Formula & Symmetry & System & Method & Remark & Result \\
\hline
MgAl2B6(10-10) & P6/mmm & 18.2 Å slab & DFT (PBEsol) & - & N(E) within ~0.2 eV of EF 0.143 states/eV per atom \\
TaGa2Al & I4/mmm & - & HSE06 hybrid DFT & - & N(E) within ~0.2 eV of EF 0.117 states/eV per atom \\
Ti2Rh3 & - & (001)-cut slab, approximately 8 Å thick, with Ni on the outermost Rh sites & HSE06 hybrid DFT & - & N(E) within ~0.2 eV of EF 0.820 states/eV per atom \\
ordered HfAs0.5P0.5(11-20) & P6_3/mmc & 7.4 Å slab & HSE06 hybrid DFT & - & N(E) within ~0.2 eV of EF 0.318 states/eV per atom \\
Ti2MoPd(110) & Fm-3m & 8.8 Å slab & r2SCAN meta-GGA & - & N(E) within ~0.2 eV of EF 0.743 states/eV per atom \\
CoNi & C2/m & (001) surface, 3.8 Å film & r2SCAN meta-GGA & - & N(E) within ~0.2 eV of EF 1.115 states/eV per atom; spin polarisation in the vicinity of the Fermi level -74.64 %; largest local magnetic moment (spin contribution) 1.939 Bohr magnetons \\
In6GaSn2(100) & C2/m & 6.2 Å slab & HSE06 hybrid DFT & doubtful & N(E) within ~0.2 eV of EF 0.353 states/eV per atom \\
IrCo4 & I4/mmm & - & r2SCAN meta-GGA & - & N(E) within ~0.2 eV of EF 0.950 states/eV per atom; spin polarisation in the vicinity of the Fermi level -47.37 %; largest local magnetic moment (spin contribution) 1.902 Bohr magnetons \\
V2MoGe6 & C222 & - & DFT (PBEsol) & - & N(E) within ~0.2 eV of EF 0.529 states/eV per atom; Hill shear modulus 117.5 GPa; Hill-averaged Young's modulus 283.1 GPa; Poisson's ratio from the Hill-averaged bulk and shear moduli 0.205; isotropic aggregate VP 6.254 km/s; transverse sound velocity vt of the polycrystalline aggregate 3.810 km/s \\
ReGa3 & P42/mnm & (100) surface, 16.2 Å film & r2SCAN meta-GGA & - & N(E) within ~0.2 eV of EF 0.456 states/eV per atom \\
FeB-type TiSi & Pnma & (110) surface, 9.5 Å film & HSE06 hybrid DFT & - & N(E) within ~0.2 eV of EF 0.286 states/eV per atom \\
Ta2NbWC3(11-20) & R3m & 4.6 Å slab & r2SCAN+SOC & - & N(E) within ~0.2 eV of EF 0.403 states/eV per atom \\